{"compound": "α-cristobalite SiO2(101) with 4.9 single silanols per nm²", "system": "band of the symmetric Al-C stretch of CH3 bonded to Al (the lower in wavenumber of 2 such; one mode per cell) at the reacting site after the step O-SiMe3* + Al2Me6 → O-Al2Me5* + SiMe4 (earlier: SiMe3(NMe2) binds at O-H and loses NMe2 as HNMe2), 1.6 nm² cell", "method": "PBEsol", "remark": "such values missed their lab check in r2SCAN+rVV10; the product may have lower forms; less sure, as it couples to atoms that were held", "harmonic vibrational frequency [cm-1]": 534}